DFT results

Ir6WTa [P-6m2], (0001) plane strained biaxially by +2% by r²SCAN => N(E) within ~0.2 eV of EF 0.430 states/eV per atom, ΔE vs. the undeformed cell 24.81 meV atom⁻¹, mean in-plane normal stress in the tension-positive convention 13.16 GPa
RbLiAgF6 [P-31c] by PET-MAD-S 1.6 (machine-learned potential) => lowest zone-center optical phonon frequency (negative if imaginary) -176.0 cm⁻¹